First-principles data

formula; system; theory; remark; log10 of the net rate per site in s⁻¹ at 150 °C, for this reaction in the absence of competing ones; log10 of the net rate per site in s⁻¹ at 250 °C, for this reaction in the absence of competing ones; log10 of the net rate per site in s⁻¹ at 350 °C, for this reaction in the absence of competing ones
clean Ru(0001) surface; "reaction Hf(OiPr)4 → C12H27HfO4* + H* (by C-H scission; Hf(OiPr)4 = tetraisopropoxohafnium) at a full inhibitor layer of butanethiol (bound by BuSH → C4H9S* + ½ H2; 5.7 per nm²), less one molecule per cell,, 10 Pa gas pressure, 1.57 nm² cell"; transition-state theory on optB88-vdW//r2SCAN+rVV10; "not checked against measurements; an unconfirmed saddle; assumes that the H is carried off; with estimated vibrations"; -3.1; -3.4; -3.5